La2Co2Cu (space group Immm, No. 71) was studied in r2SCAN meta-GGA, where its La-5d N(E_F) per eV per La atom equals 0.60, its La-4f N(E_F) per eV per La atom equals 0.078, its Co-3d N(E_F) per eV per Co atom equals 0.44 and its Cu-3d N(E_F) per eV per Cu atom equals 0.060.
Within r2SCAN meta-GGA, TaCrMnGa (space group F-43m) is found to have a Ta-5d N(E_F) per eV per Ta atom of 0.023, a Cr-3d N(E_F) per eV per Cr atom of 0.028, a Mn-3d N(E_F) per eV per Mn atom of 0.058, a Ga-4s N(E_F) per eV per Ga atom of 0.002 and a Ga-4p N(E_F) per eV per Ga atom of 0.004.